DFT results

CN5Zr6 [C2/m], uniaxially strained by -2% along [010] by r2SCAN → volume 12 Å³/atom